Calculated properties

an amorphous solid of 57.5% SiO2, 18.3% CaO, 9.9% MgO, 11.0% Na2O, 3.3% Li2O by moles was studied in r2SCAN+rVV10 (remark: a learned potential made the glass), where its mean Born effective charge of calcium equals 2.27 e, its mean Born effective charge of lithium equals 1.03 e, its mean Born effective charge of magnesium equals 1.97 e, its mean Born effective charge of sodium equals 1.08 e, its mean Born effective charge of oxygen equals -1.67 e and its mean Born effective charge of silicon equals 2.99 e.
Within r2SCAN+rVV10, amorphous (ZrO₂)₀.₆₄(TiO₂)₀.₃₆ (remark: a learned potential made the glass) is found to have a mean Born effective charge of oxygen of -2.62 e, a mean Born effective charge of titanium of 4.99 e and a mean Born effective charge of zirconium of 5.37 e.